Computed values

Crystal; Symmetry; Case; Functional; Remark; Result
MgTiNiIr; F-43m; -; r2SCAN; -; "shear modulus μ 49.2 GPa; elastic modulus 135 GPa; AU 4.6"
HfGa2; I41/amd; -; r²SCAN with spin–orbit coupling; The undoped crystal's own electrons and holes change the coefficient by 10 μV/K or more up to 10²¹ per cm³ at 300 K, up to 10²¹ at 600 K and up to 10²¹ at 900 K, and the second set's often at heavier doping and lower temperature too. Those values hang on the overlap, and on giving electrons and holes the same relaxation time. HSE06 gives these bands no gap; "intrinsic S at 300 K 4 μV/K; intrinsic S at 600 K 8 μV/K"
CuYS2; Pnma; -; GW (G₀W₀@r²SCAN); -; "computed smallest direct gap 2.92 eV; computed band gap with SOC 2.89 eV; computed lowest direct bandgap including spin-orbit interaction 2.92 eV"
AuCs6Br3F2; C2/m; -; r²SCAN+rVV10; -; "principal component of the electric field gradient at the gold site 3.78 ×10²¹ V/m²; η of the EFG at Au 0.81; abs(CQ) for Au 50.0 MHz; max. NQR freq. (Au) 27.6 MHz"
barium disulfide; C2/c; -; r²SCAN+rVV10 and r²SCAN; -; hole polaron effective mass 5.6 m_0
cassiterite (stannic oxide); -; zinc in an interstitial position; r²SCAN with HSE06 band edges; further charges may be stable; "ε(+2/+1) − Ev 2.74 eV; Ec − ε(+2/+1) 0.10 eV; ε(+1/0) − Ev 2.81 eV; Ec − ε(+1/0) 0.02 eV"
InIr3B; Pm-3m; -; r2SCAN; -; "principal component of the electric field gradient at the iridium site -13.4 ×10²¹ V/m²; η of the EFG at Ir 0.00; abs(CQ) for Ir 265 MHz; max. NQR freq. (Ir) 133 MHz"
RuCo3V2; Cmmm; -; r²SCAN with spin–orbit coupling; -; "magnetocrystalline anisotropy energy per unit volume 0.39 MJ/m³; magnetocrystalline anisotropy energy 0.057 meV per magnetic atom"
monoclinic metaboric acid (HBO2); -; conduction electrons; HSE06 with spin–orbit coupling; -; "peak τ-scaled power factor σS²/τ at 600 K 16 ×10¹⁰ W/(m K² s); peak τ-scaled power factor σS²/τ at 900 K 30 ×10¹⁰ W/(m K² s)"
ZnCd2O3; Imm2; -; r2SCAN; -; "root mean square displacement (RMSD) of Cd along the crystallographic a axis at 298 K 0.117 Å; rms vibrational amplitude of Cd in the b direction at 298 K 0.113 Å; √⟨u_c²⟩ of Cd at 298 K 0.119 Å; root mean square displacement (RMSD) of Zn along the crystallographic a axis at 298 K 0.107 Å; rms vibrational amplitude of Zn in the b direction at 298 K 0.099 Å; √⟨u_c²⟩ of Zn at 298 K 0.107 Å"
IrFe3Hf4; Pmmm; -; r²SCAN with spin–orbit coupling; -; "iridium orbital moment m_orb for the [0 1 0.60] spin direction 0.020 μB; Ir orbital magnetic moment (spin quantization axis along a) 0.015 μB"
Fd-3m NdPt2(111) on P-3m1 La2O2S(0001); -; -; r²SCAN+rVV10; -; dipole potential step across the interface 1.70 eV
PbB5O7F3; Cmc2_1; -; r2SCAN; -; "1D u_rms(Pb) at 0 K 0.035 Å; 1D u_rms(B) at 0 K 0.054 Å; 1D u_rms(O) at 0 K 0.058 Å; 1D u_rms(F) at 0 K 0.068 Å"
AlCdCl4; P-1; -; r²SCAN+rVV10; -; "1D u_rms(Cd) at 298 K 0.201 Å; 1D u_rms(Al) at 298 K 0.161 Å; 1D u_rms(Cl) at 298 K 0.182 Å"
Al5PdFe4; P4/mmm; -; r²SCAN with spin–orbit coupling; -; "magnetocrystalline anisotropy energy per unit volume 0.42 MJ/m³; magnetocrystalline anisotropy energy 0.082 meV per magnetic atom"
Mn2Tl3LiCl8; P-3m1; -; r²SCAN with spin–orbit coupling; -; "magnetocrystalline anisotropy energy per unit volume 0.0016 MJ/m³; magnetocrystalline anisotropy energy 0.0019 meV per magnetic atom"
BiGaIr2Nb2; I-42d; -; r2SCAN; -; "principal component of the electric field gradient at the iridium site -16.9 ×10²¹ V/m²; η of the EFG at Ir 0.77"
SnRuCoMn; F-43m; -; r²SCAN with spin–orbit coupling; -; orbital magnetic moment of tin with spins along [110] 0.001 μB
CaMg2As2(10-11)/bismuth oxytelluride (103) junction; -; -; r²SCAN+rVV10 with HSE06 band edges; -; electron barrier from Bi2O2Te into CaMg2As2 1.92 eV
AuPd2Ba2; Immm; -; r2SCAN; -; "principal component of the electric field gradient at the gold site -35.6 ×10²¹ V/m²; η of the EFG at Au 0.57; abs(CQ) for Au 470 MHz; max. NQR freq. (Au) 248 MHz"
PtP2S6; R3; -; r²SCAN+rVV10; -; "1D u_rms(Pt) at 0 K 0.031 Å; 1D u_rms(P) at 0 K 0.045 Å; 1D u_rms(S) at 0 K 0.053 Å"
CoTaTi2; P4/mmm; -; r²SCAN with spin–orbit coupling; -; "orbital moment of Ta for c-axis magnetisation -0.020 μB; Ti orbital magnetic moment (spin quantization axis along a) -0.013 μB"
CrLi5Cl8; Cmmm; -; r²SCAN with spin–orbit coupling; -; "magnetocrystalline anisotropy energy per unit volume 0.0020 MJ/m³; magnetocrystalline anisotropy energy 0.0033 meV per magnetic atom"
OsFe2Cl8; P-1; -; r²SCAN+U+rVV10; -; "mean net atomic charge of Fe from Bader analysis 1.35 e; mean net atomic charge of Os from Bader analysis 1.50 e; mean net atomic charge of Cl from Bader analysis -0.52 e"
Al8C3N4; R-3m; -; r²SCAN with spin–orbit coupling; The undoped crystal's own electrons and holes change the coefficient by 10 μV/K or more up to 10²¹ per cm³ at 300 K, up to 10²¹ at 600 K and up to 10²¹ at 900 K, and the second set's often at heavier doping and lower temperature too. Those values, of which some even have their sign reversed, hang on the overlap, and on giving electrons and holes the same relaxation time. r2SCAN can close a real gap. HSE06 gives these bands no gap; "relaxation-time-normalized electrical conductivity of the undoped crystal parallel to the c axis at 300 K 0.043 ×10¹⁸ per Ω m s; relaxation-time-normalized electrical conductivity of the undoped crystal parallel to the c axis at 600 K 0.043 ×10¹⁸ per Ω m s; relaxation-time-normalized electrical conductivity of the undoped crystal parallel to the c axis at 900 K 0.043 ×10¹⁸ per Ω m s"
MgCuAgF6; P-31c; at 300 kelvin; r2SCAN; -; "median mean free path of heat-carrying phonons 8.3 nm; median vg of heat-carrying phonons 1.9 km/s; median lifetime of heat-carrying phonons 4.4 ps"
Co8N; Fm-3m; -; r2SCAN; -; optical dielectric constant (real part, 633 nm) -5.3
Ir2Rh9Co; P4/mmm; -; r²SCAN with spin–orbit coupling; -; "orbital moment of Ir for c-axis magnetisation 0.022 μB; Ir orbital magnetic moment (spin quantization axis along a) 0.036 μB"
alphaII-vanadium oxyphosphate; -; nitrogen incorporated on the oxygen sublattice, Wyck. 2c, x/a = 0.25, y/b = 0.25, z/c = 0.75; r²SCAN+rVV10 with HSE06 band edges; -; "ε(0/−1) − Ev 1.22 eV; Ec − ε(0/−1) 1.88 eV"
enargite Cu3AsS4; -; sulfur antisite on the arsenic site; HSE06; further charges may be stable; "ε(0/−1) − Ev 0.49 eV; Ec − ε(0/−1) 0.45 eV"
IrMoTa6; I4/mmm; Ir-193 Moessbauer spectrometry; r2SCAN; -; "Mössbauer quadrupole splitting of iridium 0.39 mm/s; principal component of the electric field gradient at the iridium site 2.56 ×10²¹ V/m²; η of the EFG at Ir 0.00"
Ir3Co; P4/mmm; -; r²SCAN with spin–orbit coupling; -; Co orbital magnetic moment (spin quantization axis along a) 0.089 μB